C3I3As3 [R-3c], at 3 GPa | r2SCAN+rVV10 | hole conductivity effective mass (directional harmonic mean) 1.045 m0